GGA-PBEsol predicts that Ga3Al2P2Sb3 in Cm, #8 (in the Ga3Al2As2Sb3 lattice) has an average distance from each atom to its closest neighbor of 2.495 angstrom and an average distance from the P site to its 4 nearest neighbors of 2.445 angstrom.

PET-OMat-S (machine-learned potential) predicts that Bi3Fe2AlO9 (bismuth iron aluminum oxide) in Cmmm, #65 has a V/N of 11.9 A^3/atom.

GGA-PBE gives Cu5S3Se2 in R3m, #160 an average DOS within approximately ±0.2 eV of the Fermi level of 0.858 states/eV per atom.

r²SCAN gives ZrMoC2 (zirconium molybdenum carbide) in P4/mmm, #123 a bulk modulus of 279 GPa.

LDA gives tungsten mononitride in P63/mmc, #194 (+1.5% equibiaxial strain in (0001)) a calculated bandgap of 0.00 eV.

revTPSS predicts that Ag5AuSn2 intermetallic in Amm2, #38 has a V/N of 18.2 A^3/atom.

EAM (force field) gives Ta2W3 intermetallic in C2/m, #12 a V/N of 16.6 A^3/atom.

r²SCAN predicts that In2AlN2As in P3m1, #156 (remark: doubtful: the cell is unstable against strain in DFT) has an elastic stiffness constant C11 of 151.8 GPa, an elastic stiffness constant C12 of 73.87 GPa, an elastic stiffness constant C13 of 9.65 GPa, an elastic stiffness constant C33 of 43.35 GPa and an elastic stiffness constant C44 of -31.62 GPa.

GGA-PBEsol predicts that B6N5P in R3 (-3.6% biaxial strain in the (0001) plane, other dimensions held) has an average distance from each atom to its closest neighbor of 1.563 angstrom, a minimum first-shell coordination distance d_min of P of 1.776 angstrom and a distance from P to its farthest first-shell neighbor of 1.804 angstrom.

LDA gives K2NiF4-type dicalcium silicate in I4/mmm, #139 (-1% equibiaxial strain in (110)) a calculated lowest direct bandgap of 4.979 eV.

r²SCAN predicts that Tl4MnBiF9 in Pmc21 has a magnetization M of 0.33 μB per atom.

PET-OMat-S (machine-learned potential) predicts that WMo2 intermetallic in P-3m1, #164 ((0001) in-plane biaxial strain of +3.6%, no out-of-plane cell relaxation) (remark: without LO-TO splitting) has a maximum zone-center phonon frequency (no LO-TO splitting) of 195 cm^-1.